Simulation summary

- orthorhombic ordered Zr₀.₇₅Ti₀.₂₅ in Imm2: GGA-PBE mean bond length at the Ti site for 12-fold coordination 3.134 Å